Simulation summary

## gas-phase oxidative addition Pt(CH3)2(cod) + H2 → PtH2(CH3)2(cod), cod: 1,5-cyclooctadiene
ωB97M-V//ωB97X-D3(BJ) results
remark: this method missed its lab check on activation energies
enthalpy of activation at 298 K (singlet pathway, from separated reactants): 101.8 kJ/mol

## gas-phase reaction SbH2(vinyl) → SbH + C2H4
r2SCAN-D4//PBE0-D3(BJ) results
remark: not checked against measurements; the products need a change of spin
ΔH‡_298K for a single step: 120.9 kJ/mol

## gas-phase reaction Ti(tBu)Cl3 → TiHCl3 + Me2C=CH2
ωB97M(2)//PBE0-D3(BJ) results
remark: not checked against measurements
ΔH‡_298K for a single step: 138.9 kJ/mol

## gas-phase reaction Sn(nPr)4 → SnH(nPr)3 + propene
CCSD(T)//PBE0-D3(BJ) results
remark: not checked against measurements
ΔH‡_298K for a single step: 305.7 kJ/mol